Calculated properties

1. Ag2Al2Te3S (C2): r2SCAN+rVV10 total magnetic moment per atom 0.00 μB/atom
2. intermetallic Mg<sub>2</sub>Pt<sub>2</sub>Sn (P3m1): r²SCAN total magnetic moment per atom 0.00 μB/atom
3. Sr<sub>3</sub>GeSe<sub>3</sub>S (R3m): r2SCAN+rVV10 total magnetic moment per atom 0.00 μB/atom
4. Ba2HOI (Cmme): r2SCAN+rVV10 total magnetic moment per atom 0.00 μB/atom